{"formula": "BaMg2Au", "sg": "R3m, No. 160", "xc": "r2SCAN", "volume [Å³/atom]": 30.3}
{"formula": "BaMg4Ge3", "sg": "P4/mmm, No. 123", "xc": "LDA", "energy of formation [eV/atom]": -0.45}
{"formula": "NaSrAlH6", "sg": "F-43m, No. 216", "xc": "HSE06", "bulk modulus [GPa]": 36}
{"formula": "Ta2V2CN", "sg": "Imm2, No. 44", "xc": "PBEsol", "remark": "without LO-TO splitting", "top optical phonon [cm-1]": 759}
{"formula": "Ti2CGe MAX phase", "sg": "P63/mmc, No. 194", "case": "+1.5% biaxial strain in (10-10), no Poisson relaxation", "xc": "r2SCAN", "phonon-limited resistivity at 300 K [μΩ cm]": 21.0, "measured": "unstrained Ti2CGe (211 MAX phase, P63/mmc): resistivity 30 μΩ cm (300 K)"}
{"formula": "Sr2MgLi", "sg": "P4mm, No. 99", "xc": "HSE06", "volume [Å³/atom]": 37.6}
{"formula": "InAu2Sb", "sg": "R-3m", "xc": "LDA", "remark": "doubtful: it relaxed to a cell whose proportions differ from the given one's by over 8%", "lowest optical phonon at the zone centre (negative if imaginary) [cm⁻¹]": 74.27}
{"formula": "ZrTiCu4In2", "sg": "P4/mmm, No. 123", "xc": "HSE06", "elastic constant C33 [GPa]": 169.7, "elastic constant C44 [GPa]": 87.37, "Poisson's ratio (Hill average)": 0.284, "longitudinal speed of sound in a polycrystal [km/s]": 5.034, "transverse speed of sound in a polycrystal [km/s]": 2.764, "elastic Debye temperature [K]": 365.8}